First-principles data

We ran r2SCAN+rVV10 on RbAu4InS4 (#22) and found that its E_form is -0.34 eV/atom.

When ordered ZrBr1.5Cl0.5 (#6) is calculated with r2SCAN+rVV10, the E_form is -1.64 eV/atom.